{"formula": "the reaction HCOOH* → HCOO* + H* on Rh(111) precovered with 3.0 PF3 per nm²", "case": "1.01 nm² cell", "xc": "optB88-vdW//rev-vdW-DF2", "remark": "the same calculation in rev-vdW-DF2 missed its lab check on clean surfaces' barriers", "activation energy from the adsorbed reactant [eV]": 0.46, "reverse activation barrier from the separately adsorbed products [eV]": 1.03}